{"compound": "amorphous InGaZnO4 of low density (5.53 g/cm³)", "system": "O atom (neighbours Ga at 1.94 Å (which has 4 O), Ga at 1.98 Å (4 O), Zn at 2.03 Å (4 O), In at 2.32 Å (4 O); 3.52 Å from the defect) at an O vacancy holding one H (charge 0; as H on metal; the missing O was bonded to 1 In and 2 Ga; nearest metals Ga at 1.7 Å, In at 2.3 Å, Ga at 2.5 Å, Ga at 3.5 Å and Zn at 3.6 Å)", "method": "r2SCAN", "remark": "a learned potential made the glass; it may ionize in a larger cell; this form is never the stable one in HSE06", "site-projected s spin magnetisation (PAW sphere) [electrons]": 0.011, "on-site p spin magnetisation within the PAW radius [electrons]": 0.059}